Calculated properties

When orthorhombic Mg2CdTe3 in Imm2, no. 44 is calculated with r²SCAN+rVV10, the D_calc is 4.46 g/cm3, the energy relative to the most stable decomposition products is 2 meV/atom and the atomization energy per atom is 2.92 eV atom⁻¹.
We ran r²SCAN on the tetragonal CdGaAlSe4(100) surface in I-4, no. 82 and found that its valence band maximum below the vacuum level is 6.15 eV.